First-principles data

orthorhombic strontium indium vanadium sulfide Sr2InVS6 [Pmm2], at 4 GPa | PBEsol0 | computed band gap 0.99 eV
orthorhombic ordered W0.5Mo0.5Si2 [Cmme], biaxial ε∥ = -1%, (010) plane | CHGNet 0.3.0 (machine-learned potential) | energy relative to the unstrained cell 1.331 meV/atom | mean in-plane stress, positive in tension -1.788 GPa